DFT results

r²SCAN gives amorphous TiSi with one Ti atom replaced by Cu (sample mean, one value per site) (remark: not checked against measurements; a learned potential made the glass; other atoms move most in some hops; some hops differ from the host atom's; sites were chosen for an easy hop of the host's atom) an activation energy of the vacancy hop relative to Ti's own (barrier difference less binding) of -0.58 eV.
r²SCAN predicts that an extra Ga atom in amorphous LaAlO3 (charge +3, mean over cells' lowest sites) (remark: this method missed its lab check; a learned potential made the glass) has a distance from Ga to its nearest atom of 1.87 Å.
DD-r2SCAN predicts that the Os_Ti defect in tetragonal O3SrTi (space group I4/mcm, no. 140) (M_tot = 2 μ_B at q = +2, M_tot = 3 μ_B at q = +1) (remark: depends on the cell's size; may include a distortion of the host itself; such values missed their lab check) has an emission width at 0 K (electron capture at charge +2) of 0.56 eV.
r²SCAN gives a Zn atom (bonded to 4 O; to 3 O without the defect; 3.69 Å from the defect) at an O vacancy holding one H (charge +1; as H on metal; the missing O was bonded to 2 In and 1 Zn; nearest metals Zn at 1.8 Å, In at 2.0 Å, In at 2.3 Å, In at 3.2 Å and Zn at 3.5 Å) in amorphous In-Zn oxide (In:Zn = 1:2) (remark: such values missed their lab check; a learned potential made the glass) a quadrupole coupling C_Q of ⁶⁷Zn of 43.6 MHz and a field-gradient asymmetry η of 0.08.
harmonic transition-state theory on rev-vdW-DF2 predicts that the reaction SiH3CH3* → SiH2CH3* + H* on Ni/Si-terminated NiSi(111) precovered with 1.9 (Cp) per nm² (1.54 nm² cell) (remark: this method missed its lab check on clean surfaces' barriers; any barrier to entering the layer is left out) has a log10 of the reaction probability per collision from the gas (300 °C, if the layer doesn't block it) of -2.3.
r²SCAN gives the O_i–Vac_Al complex in Al3Ni (space group Pnma, no. 62) (Al vacancy at Wyckoff 8d) (remark: not checked against measurements; a lower pair with a displaced host atom isn't counted; only metastable, as the same atoms are lower as a pair) a formation energy relative to that of O's most stable site (extreme Al-rich limit, where a native defect costs no energy) of 2.68 eV, a formation energy relative to that of O's most stable site (extreme Ni-rich limit, where a native defect costs no energy) of 1.11 eV and a formation energy relative to that of O's most stable site (chemical potentials midway between their two extremes) of 1.43 eV.
rev-vdW-DF2 gives Rh(cyclo[CH2CHCHCHCHCH]) adsorbed on Rh(100) (remark: a bond is so stretched that an adsorbate may be little more than its pieces) a net Bader charge on the adsorbate of -0.21 e, a work function change on adsorption (one adsorbate per 1.16 nm²) of -0.91 eV and a highest harmonic wavenumber of the adsorbate of 3075 cm-1.
PBE0-D3(BJ)/SMD//B3LYP-D4 gives the aqueous cleavage of the Si-N bond of SiF3-NHSi(NH2)3 (a cluster model of silicon nitride) by water (helped by H3PO4) (3 further explicit waters, etchant at 1 mol/L, associative path) (remark: this method missed its lab check; the change with temperature is unreliable; ωB97M-V's Si-N barriers are far below those from measured etch rates) a log10 of the Eyring rate per bond in s⁻¹ (80 °C, 1 mol/L of etchant) of 9.8 and a log10 of the Eyring rate per bond in s⁻¹ (160 °C, 1 mol/L of etchant) of 9.4.
r2SCAN-D4/SMD//B3LYP-D4 predicts that the aqueous reaction H2O2 + Si(OH)3(SiH2SiH3) → H2O + Si(OH)3(OSiH2SiH3) (undissociated molecules at 1 mol/L in pure water, no explicit solvent) (remark: checked against only a few measurements) has a Gibbs energy of reaction at 25 °C of -523.3 kJ/mol.
r2SCAN+rVV10 predicts that a freestanding HfO2 membrane with (001) faces and 2 cation layers, derived from the polar oIII polymorph (Pca2_1) (top and bottom surfaces each with 2 adsorbed H2O per 26 Å² cell, polar direction c) (remark: not checked against measurements; it may have no barrier to the lower form; only metastable) has a change from the bulk in the spacing between cation layers 1 and 2 (counted from the polarization's positive face) of 3.1 %.
r²SCAN predicts that B at the Σ5 (001) twist boundary in body-centred cubic W (Γ = 1/1.00 atoms/nm²) (remark: this method missed its lab check) has a segregation energy from an interstitial site in bulk W (negative if bound) (most stable site) of -4.51 eV.
r²SCAN predicts that the 14 O atoms (those within 4 Å of the defect) at an O vacancy holding one H (charge +1; as H on metal; the missing O was bonded to 1 In, 1 Ga and 2 Zn; nearest metals Zn at 1.9 Å, Zn at 2.0 Å, Ga at 2.1 Å, In at 2.4 Å and In at 3.3 Å) in amorphous indium gallium zinc oxide with an atomic ratio of In:Ga:Zn = 2:3:1 (remark: not checked against measurements; a learned potential made the glass; without the cell's charged background, about 0.2 eV higher per unit of positive charge) has a mean initial-state O 1s binding-energy shift (relative to the same atoms without the defect) of 0.02 eV.
HSE06 on r2SCAN geometries gives Si (Fd-3m) with Zn on 1.56% of the Si sites (7.7×10²⁰ cm⁻³) (periodic array of neutral dopants, at the undoped r2SCAN lattice, no spin-orbit coupling) (remark: not checked against measurements; a negative gap means that bands overlap; its carriers are neither clearly free nor bound) a theoretical gap between the doped cell's filled and empty bands (at the sampled k-points) of -0.453 eV.
r²SCAN predicts that an O atom (bonded to 4 Zn; 3.59 Å from the defect) at interstitial H (charge +1; as a hydroxyl; nearest metals Zn at 2.5 Å, Ga at 2.5 Å, Zn at 2.6 Å, Zn at 2.9 Å and Zn at 3.1 Å) in non-crystalline Ga-Zn oxide of metal composition Ga:Zn = 1:2 (remark: such values missed their lab check; a learned potential made the glass; the sign means little, as η is near 1) has a quadrupole coupling C_Q of ¹⁷O of 1.27 MHz and a field-gradient asymmetry η of 0.96.
r²SCAN predicts that C on Si's site near the interface of nitrided SiO2 on the polar faces of 4H-SiC (1.9 Å into the amorphous SiO2 from interface 2, the C face, (000-1), of 4H-SiC against nitrided SiO2, at a site bonded to 4 O, Fermi level at the VBM of 4H-SiC, against graphite and Si) (remark: one site in one model; not checked against measurements) has a formation energy (charge +2) of 6.47 eV, a formation energy (charge +1) of 6.31 eV and a formation energy (charge 0) of 6.46 eV.
rev-vdW-DF2 gives an ordered monolayer of the carboxylic acid C12H24O3 (R-COOH → RCOO* + ½ H2, R = 11-hydroxyundecyl) on bare Ir(111) (remark: this kind of calculation missed its lab check) a packing density with the lowest energy per molecule (out of 3.93, 4.49 and 5.24) of 4.49 molecules/nm².